Hf₃Mg₃Zr (P6₃/m, no. 176), (0001) surface, film thickness 4.9 Å; r2SCAN+SOC; work function 3.86 eV
Sc2RhZn (P4/mmm), (110) surface, 6.8 Å film; DFT-r2SCAN; γ_surf 1.47 J/m^2
NaCl-type neodymium phosphide, substitutional scandium impurity at the neodymium site (Sc_Nd), 1 in every 16 substituted; DFT-PBEsol (remark: doubtful); net μ_spin per cell 44.78 μB; largest local spin magnetic moment μ_spin 3.008 μB
BeCr₂Ru₄Sn (P4/mmm, no. 123); DFT-HSE06; net magnetization 0.36 μB per atom
tantalum diboride (P3̄m1, no. 164), substitutional rhenium impurity at the tantalum site (Re_Ta), 1 in every 18 substituted; vdW-DF3-opt1; density of states within about 0.4 eV of the Fermi energy 0.346 states/eV per atom
strontium hafnate (Cmcm, no. 63), substitutional erbium impurity at the strontium site (Er_Sr) (8-fold site), 25% Er substitution; DFT-PBEsol (remark: doubtful); net μ_spin per cell 2.197 μB; largest local spin magnetic moment μ_spin 2.249 μB
As₄Ca₂Ni₃Pd (P4̄m2, no. 115), substitutional gold impurity at the palladium site (Au_Pd), 1 in every 4 substituted; DFT (LDA) (remark: doubtful: it includes the strain energy of another functional's geometry); energy of substitution 0.96 eV
MgZnTe2 (Pnma); DFT-r2SCAN; unit-cell parameter a 11.24 Å; unit-cell edge length b 4.458 Å; c lattice constant 11.56 Å
Au₃FrRb₂ (P4/mmm, no. 123), neutral vacant gold site (Va_Au) (next to 6 Au, 4 Fr and 4 Rb), 24-atom supercell, elemental reference states; mBEEF (remark: doubtful: it includes the strain energy of another functional's geometry); defect formation energy 0.54 eV
O₃Sr₂Zn (Immm, no. 71), substitutional nitrogen impurity at the oxygen site (N_O) (next to 1 Zn), 1 in every 15 substituted; BLYP+D3; net μ_spin per cell 1 μB; largest local spin magnetic moment μ_spin 0.704 μB
BaInP, (100) film, about 8 Å thick (on the ordered crystal's own axes), with Sr for the outermost Ba; DFT-PBEsol; average nearest-neighbor distance 2.646 Å; vertical height h between the lowest and highest atoms 5.778 Å; substituent–host nearest-neighbor distance in the film 2.825 Å
Ge3Te4 (R-3m), Co substituting for Ge (site 1 of 2), 1 in 12; DFT-HSE06; density of states within about 0.4 eV of the Fermi energy 0.386 states/eV per atom
CaMgCu (P21/c), (110) surface, 8.3 Å film; MS-PBEl; density of states within about 0.2 eV of the Fermi energy 0.576 states/eV per atom
Ir₂Pu (Fd3̄m, no. 227), substitutional zirconium impurity at the plutonium site (Zr_Pu), 1 in every 8 substituted; SevenNet-l3i5 (machine-learned potential); energy of substitution -0.20 eV
copper germanium telluride (Cc, no. 9), substitutional lead impurity at the germanium site (Pb_Ge), 1 in every 6 substituted; DFT-PBEsol; energy of substitution 0.19 eV
C₅Ta₃Ti₂ (R3̄m, no. 166), neutral antisite tantalum on the titanium sublattice (Ta_Ti), supercell size: 40 atoms; DFT-HSE06; density of states within about 0.4 eV of the Fermi energy 0.242 states/eV per atom
MgY2Sc (P4mm), (110) surface, 9.9 Å film; HISS; calculated electronic band gap 0.00 eV
TaWO4 (Cm); r2SCAN+D3(BJ); V/N 11.9 Å3/atom
Ba₂O₆ScZr (Fm3̄m, no. 225), substitutional titanium impurity at the zirconium site (Ti_Zr), 1 in every 4 substituted; DFT-HSE06; spin polarisation in the vicinity of the Fermi level -90.69 %; net μ_spin per cell 4 μB; largest local spin magnetic moment μ_spin 0.369 μB
Ca₂Pt₉Sr (C2/m, no. 12), substitutional magnesium impurity at the calcium site (Mg_Ca), 1 in every 6 substituted; BEEF-vdW; density of states within about 0.4 eV of the Fermi energy 0.586 states/eV per atom
Ga₂NTa₄ (Pbam, no. 55), neutral vacant tantalum site (Va_Ta) (15-fold site), 28-atom supercell, elemental reference states; DFT-r2SCAN; defect formation energy 2.54 eV
Cd3Zn2Se2Te3 (R3m), (11-20) surface, 6.5 Å film; DFT-PBEsol; calculated electronic band gap 1.52 eV
SnSTe (I41md), As substituting for Te, 1 in 8; r2SCAN-L; density of states within about 0.4 eV of the Fermi energy 0.323 states/eV per atom
BaAu2 (I41/amd); N12; density of states within about 0.2 eV of the Fermi energy 0.389 states/eV per atom